Calculations on monoclinic TaW2Al8 in C2/m, monoclinic with r2SCAN yield a calculated density of 7.61 g/cm^3, a formation energy with respect to competing phases of 28 meV per atom, an energy of cohesion of 5.02 eV atom⁻¹ and a density of states at the Fermi energy of 0.42 per eV per atom.
Calculations on monoclinic platinum dioxide (PtO2) in C2/m, monoclinic (temperature: 300) with r2SCAN yield a relative weight of four-phonon processes in the scattering of heat-conducting phonons at room temperature (r2SCAN Boltzmann transport) of 3 % and a phonon MFP at 50% of cumulative κL at room temperature from the Boltzmann transport equation with r2SCAN of 183.0 nm.
With HSE06, we obtain for hexagonal NaMgBi in P63mc, hexagonal a calculated E_gap of 0.4 eV.
Calculations on CsNbN2 in I-42d with r2SCAN+rVV10 yield a calculated E_gap of 2.1 eV.
With a learned potential, which relaxed it where DFT didn't, we obtain for rhombohedral Rb3PtHg in R3c, rhombohedral a relaxed volume (MLIP only) of 40.17 Å^3/atom, a ML-potential formation energy at its own relaxed geometry of 0.025 eV atom⁻¹ and a distance to the convex hull for the structure optimised solely with a machine-learnt potential of 135 meV per atom.
With optB86b-vdW, we obtain for rhombohedral Hg3SiF6 in R-3, rhombohedral a magnetization M of 0.0 μ_B/atom.
With r2SCAN, we obtain for trigonal Nb5W in P-3m1, trigonal a calculated density of 10.22 g/cm^3, a formation energy with respect to competing phases of 4 meV per atom, an energy of cohesion of 6.70 eV atom⁻¹ and a density of states at the Fermi energy of 1.12 per eV per atom.
Calculations on hexagonal Ca7Mg6Si14 in P6/mmm, hexagonal with r2SCAN, for the best-conducting or the mean polarisation (remark: above a zero of ε1 at 1.06 eV that is too damped to count) yield an energy of the lowest-lying plasmon mode for the most conducting or the mean polarization of 14.37 eV.
With r2SCAN+rVV10, we obtain for tetragonal K2BeSnS4 in I-42m, tetragonal a volume per atom of 23 Å^3/atom.
Calculations on BaCrH3 in Pm-3m with r2SCAN+rVV10 yield a maximum local magnetic moment of 3.22 μ_B, a μ_0M_s of 0.79 T, an absolute spin polarisation at the Fermi level of 3 % and a lowest energy among non-FM spin configurations, referenced to FM of 132.5 meV per magnetic atom.
With anisotropic Eliashberg theory in r2SCAN, we obtain for hexagonal Li3MgB4 in P-6m2, hexagonal a Tc (anisotropic Eliashberg, r2SCAN) of 41.2 K.
Calculations on K4SeS in I41/amd with r2SCAN with independent particles and HSE06's gap, at long wavelengths yield a long-wavelength birefringence in the independent-particle approximation of 0.000 and a static refractive index in the independent-particle approximation of 1.78.